DFT results

[EOM-CCSD] ordered MgSe0.2S0.8 [I4/mmm]: EOM-CCSD average energy of the F-centre absorption band = 3.44 eV, lowest F-center absorption energy (EOM-CCSD) = 3.44 eV, F-center band splitting (EOM-CCSD) = 0.00 eV
[EOM-CCSD] aluminate sodalite Ca4Al6O12S: EOM-CCSD average energy of the F-centre absorption band = 3.02 eV, lowest F-center absorption energy (EOM-CCSD) = 3.017 eV, F-center band splitting (EOM-CCSD) = 0.00 eV
[EOM-CCSD] ordered SrTe0.5S0.5 [R-3m]: EOM-CCSD average energy of the F-centre absorption band = 2.61 eV, lowest F-center absorption energy (EOM-CCSD) = 2.134 eV, F-center band splitting (EOM-CCSD) = 0.72 eV
[EOM-CCSD] Cs2MgF4 [I4/mmm]: EOM-CCSD average energy of the F-centre absorption band = 3.28 eV, lowest F-center absorption energy (EOM-CCSD) = 3.067 eV, F-center band splitting (EOM-CCSD) = 0.32 eV
[EOM-CCSD] BeTe [F-43m]: EOM-CCSD average energy of the F-centre absorption band = 2.16 eV, lowest F-center absorption energy (EOM-CCSD) = 2.157 eV, F-center band splitting (EOM-CCSD) = 0.00 eV
[EOM-CCSD] ordered Sr0.25Ca0.75O [Pm-3m]: EOM-CCSD average energy of the F-centre absorption band = 4.30 eV, lowest F-center absorption energy (EOM-CCSD) = 4.30 eV, F-center band splitting (EOM-CCSD) = 0.00 eV
[EOM-CCSD] NaLiS [P4/nmm]: EOM-CCSD average energy of the F-centre absorption band = 3.14 eV, lowest F-center absorption energy (EOM-CCSD) = 2.84 eV, F-center band splitting (EOM-CCSD) = 0.45 eV
[EOM-CCSD] aluminate sodalite Ca4Al6O12Te: EOM-CCSD average energy of the F-centre absorption band = 2.62 eV, lowest F-center absorption energy (EOM-CCSD) = 2.62 eV, F-center band splitting (EOM-CCSD) = 0.00 eV